DFT results

When Tl4CdHgS4 in No. 10 (lattice parameters set to Tl4CdHgSe4 values) is calculated with PBEsol, the mean distance to the nearest neighbour is 2.602 Å and the mean distance from the S site to its first shell of neighbours is 2.344 Å.

We ran r2SCAN on Zr5Te4 in No. 87 (uniaxial ε_[100] = +3%, ε⊥ = 0) and found that its mean distance to the nearest neighbour is 2.962 Å, its shortest distance from Te to its first shell of neighbours is 2.943 Å and its longest distance from Te to its first shell of neighbours is 3.112 Å.

We ran r2SCAN on BaSrCa2Zn4Ge4 in No. 12 (lattice parameters set to BaSrCa2Zn4Sn4 values) and found that its mean distance to the nearest neighbour is 2.902 Å and its mean distance from the Ge site to its 3 nearest neighbours is 2.664 Å.

When CaCrH6 in No. 148 is calculated with r2SCAN, the mean distance to the nearest neighbour is 1.780 Å, the lattice constant c is 8.567 Å and the mean distance from the H site to its first shell of neighbours is 1.701 Å.

We ran PBEsol on Heusler MnCo2Si in Fm-3m (+2% biaxial strain in the (111) plane, other dimensions held) and found that its mean distance to the nearest neighbour is 2.404 Å, its shortest distance from Mn to its first shell of neighbours is 2.414 Å and its longest distance from Mn to its first shell of neighbours is 2.448 Å.

When HgCd3Se2Te2 in No. 160 (lattice parameters set to HgZn3Se2Te2 values) is calculated with r2SCAN, the mean distance to the nearest neighbour is 2.570 Å and the mean distance from the Cd site to its 4 nearest neighbours is 2.599 Å.

When rutile-type RuO2 (under +1.5% shear between [110] and [001]) is calculated with r2SCAN, the mean distance to the nearest neighbour is 1.936 Å, the shortest distance from O to its first shell of neighbours is 1.936 Å and the longest distance from O to its first shell of neighbours is 1.992 Å.

When TiBi2ScO6 in No. 146 (lattice parameters set to TiBi2FeO6 values) is calculated with PBEsol, the mean distance to the nearest neighbour is 2.053 Å and the mean distance from the Sc site to its 6 nearest neighbours is 2.078 Å.

When La in No. 139 is calculated with PBEsol (remark: doubtful), the mean distance to the nearest neighbour is 3.622 Å and the lattice constant c is 5.083 Å.

When PbGe2Cl6 in No. 12 (uniaxial ε_[100] = -3%, ε⊥ = 0) is calculated with r²SCAN+rVV10, the mean distance to the nearest neighbour is 2.394 Å, the shortest distance from Ge to its first shell of neighbours is 2.331 Å and the longest distance from Ge to its first shell of neighbours is 2.365 Å.

When Rb2TaBr6 in Fm-3m (on the lattice of K2TaBr6) is calculated with r2SCAN, the mean distance to the nearest neighbour is 2.814 Å and the mean distance from the Rb site to its 12 nearest neighbours is 3.704 Å.

We ran r2SCAN on Y5AgSe8 in No. 82 (under +1.12% shear between [001] and [100]) and found that its mean distance to the nearest neighbour is 2.844 Å, its shortest distance from Y to its first shell of neighbours is 2.841 Å and its longest distance from Y to its first shell of neighbours is 3.288 Å.